Simulation summary

Q: What does rev-vdW-DF2 give for the band of the antisymmetric C-H stretch of CH3 bonded to C (the higher in wavenumber of 2 such; 4 modes per cell) at the reacting site after the step Si-H* + Ir(acac)3 → Si-Ir(acac)2* + Hacac on H-saturated Si(100)-2×1 (two H per dimer, one on each Si) (A_cell = 1.2 nm²) (remark: the product may have lower forms)?
A: The intensity-weighted ⟨ν̃_harm⟩ is 3047 1/cm.

Q: What does r2SCAN+rVV10 give for the band of the antisymmetric C-H stretch of CH2 bonded to two C (one mode per cell) at the reacting site after the step Ru(chd)(CO)3 → Ru(chd)(CO)2* + CO (chd = 1,3-cyclohexadiene) on β-Si3N4(0001) with NH2 and NH coverages of 6.0 and 6.0 nm⁻² (A_cell = 1.5 nm²) (remark: such values missed their lab check in r2SCAN+rVV10; the product may have lower forms)?
A: The band position (harmonic approximation) is 3004 1/cm, the anharmonic wavenumber estimated from a Morse potential is 2867 1/cm and the harmonic wavenumber ν̃ of the deuterated analogue (D instead of H) is 2222 1/cm.

Task: estimate the r²SCAN result for a phosphorus-for-nitrogen substitution adjacent to fluorine at an interstitial site in α-GaN (charge -1, Cs symmetry, local vibrational mode: the 8th highest of 9, in a phonon gap) (remark: its lab check passed, but had no case like this; the structure may be metastable in r2SCAN).
Answer: harmonic wavenumber ν̃ 418 1/cm

Task: estimate the rev-vdW-DF2 result for the band of the bend of OH bonded to In and Zn (the higher in wavenumber of 2 such; one mode per cell) at the reacting site before the step O-H* + O-SiH2(NHtBu)* → (O)2SiH2* + tBuNH2 (earlier: SiH2(NHtBu)2 binds at O-H and loses NHtBu as tBuNH2) on amorphous InGaZnO4 with a surface OH density of 6.9 nm⁻² (A_cell = 1.2 nm²) (remark: such values missed their lab check in r2SCAN+rVV10; one small patch, and a learned potential made the glass).
Answer: band position (harmonic approximation) 878 1/cm

Task: estimate the GGA-PBEsol result for the band of the Hf-O stretch of O bonded to C and Hf (mixed with the O-C stretch of CH3 bonded to O; 2 modes per cell) at the reacting site before the step O-Hf(OMe)3* + H2S → O-Hf(OMe)2(SH)* + MeOH (earlier: Hf(OMe)4 monomer binds at O-H and loses OMe as MeOH) on α-cristobalite SiO2(101) surface with 4.9 single silanol groups per nm² (A_cell = 1.6 nm²) (remark: such values missed their lab check in r2SCAN+rVV10; less sure, as it couples to atoms that were held).
Answer: intensity-weighted ⟨ν̃_harm⟩ 487 1/cm

Q: What does r2SCAN+rVV10 give for the band of the O-H stretch of hydrogen-bonded OH bonded to two Hf and Mo (one mode per cell) at the reacting site after the step N-H* + MoO2Cl2 → N-MoO2Cl* + HCl on aminated m-HfO2(001) (bridging NH2: 3.8 nm⁻², bridging OH: 3.8 nm⁻²) (A_cell = 1.1 nm²) (remark: such values missed their lab check in r2SCAN+rVV10; the product may have lower forms)?
A: The band position (harmonic approximation) is 3613 1/cm and the harmonic wavenumber ν̃ of the deuterated analogue (D instead of H) is 2627 1/cm.

Q: What does PBEsol at r2SCAN's lattice give for a silicon-for-aluminum substitution adjacent to an aluminum vacancy in wurtzite AlN [P6_3mc, No. 186] (charge +1, C1 symmetry, local vibrational mode: the only one, mainly a stretch of N-Si) (remark: the ground state's spin is unsure; may lie within the host's longitudinal optical band)?
A: The harmonic wavenumber ν̃ is 871 1/cm.

Q: What does r2SCAN+rVV10 give for the band of the bend of OH bonded to two Al (the highest in wavenumber of 3 such; 2 modes per cell) at the reacting site after the step O-H* + (O)2HfCl2* → (O)3HfCl* + HCl (earlier: HfCl4 binds at O-H and loses Cl as HCl, then the grafted group loses Cl as HCl to another O-H) on α-Al2O3(0001) (hydroxylated, bridging OH: 15.3 nm⁻²) (A_cell = 1.4 nm²) (remark: such values missed their lab check in r2SCAN+rVV10; the product may have lower forms)?
A: The intensity-weighted ⟨ν̃_harm⟩ is 1043 1/cm and the harmonic wavenumber ν̃ of the deuterated analogue (D instead of H) is 770 1/cm.

Q: What does GGA-PBEsol give for the band of the antisymmetric Mo-B stretch of B bonded to four Mo (mixed with the antisymmetric stretch of H bonded to B and Mo; one mode per cell) at the reacting site after the step BH3 → BH2* + H* on bare Mo(110) (1.1 nm² cell) (remark: such values missed their lab check in r2SCAN+rVV10; the product may have lower forms)?
A: The band position (harmonic approximation) is 432 1/cm.

Task: estimate the PBEsol at r2SCAN's lattice result for hydrogen at an interstitial site in Cu2O [Pn-3m, No. 224] (charge +1, Cs symmetry, local vibrational mode: the 2nd highest of 6 found about its light atoms, a bend or wag of H across its bond to O) (remark: the structure may be metastable in r2SCAN).
Answer: harmonic wavenumber ν̃ 807 1/cm

Task: estimate the r²SCAN result for a silicon-for-indium substitution adjacent to hydrogen at an interstitial site in zinc-blende InP [F-43m, No. 216] (charge 0, C3v symmetry, local vibrational mode: the 7th highest of 7, 2-fold degenerate, in a phonon gap) (remark: its lab check passed, but had no case like this).
Answer: harmonic wavenumber ν̃ 205 1/cm and harmonic vibrational frequency with silicon-30 substituted for the defect's silicon-28 atom 203 1/cm

Q: What does r2SCAN+rVV10 give for the band of the rock of CH3 bonded to Si (mixed with the antisymmetric Si-C stretch of CH3 bonded to Si; the lower in wavenumber of 2 such; 3 modes per cell) at the reacting site after the step SiMe3(NMe2) → SiMe3* + NMe2* on clean Rh(111) (A_cell = 1.0 nm²) (remark: such values missed their lab check in r2SCAN+rVV10; the product may have lower forms)?
A: The intensity-weighted ⟨ν̃_harm⟩ is 694 1/cm and the harmonic wavenumber ν̃ of the deuterated analogue (D instead of H) is 581 1/cm.

Task: estimate the GGA-PBEsol result for the band of the bend of CH bonded to two C and Ru (mixed with the C-C stretch of CH bonded to two C and Ru; the 3rd highest in wavenumber of 5 such; 6 modes per cell) at the reacting site after the step RuCp2 → C10H9Ru* + H* (RuCp2 dissociates at a C-H bond of a ring) on p(2×2)-O on Ru(0001) at a quarter monolayer in hcp hollows (A_cell = 1.0 nm²) (remark: such values missed their lab check in r2SCAN+rVV10; the product may have lower forms).
Answer: intensity-weighted ⟨ν̃_harm⟩ 989 1/cm

Task: estimate the rev-vdW-DF2 result for the band of the Ru-C stretch of CH2 bonded to C and Ru (mixed with the skeletal bend at C bonded to three C and Ru; the lower in wavenumber of 2 such; one mode per cell) at the reacting site after the step Ru(dmbd)(CO)3 → Ru(dmbd)(CO)2* + CO* (dmbd = 2,3-dimethylbutadiene) on clean Al(111) (A_cell = 1.1 nm²) (remark: such values missed their lab check in r2SCAN+rVV10; the product may have lower forms).
Answer: band position (harmonic approximation) 313 1/cm